Simulation summary

compound, case, functional, remark, reaction barrier measured from the adsorbed reactant [eV], "E_a,rev (from separately adsorbed products) [eV]", energy of the activated complex relative to the reactant in the gas phase [eV]
reaction Si2H6* → 2 SiH3* on Si-terminated MnP-type RhSi(011) (axes b < a < c) precovered with 12.6 Si per nm², 1.58 nm² cell, rev-vdW-DF2, this method missed its lab check on clean surfaces' barriers; the search may have missed a lower arrangement of the layer, 0.79, 1.77, 0.35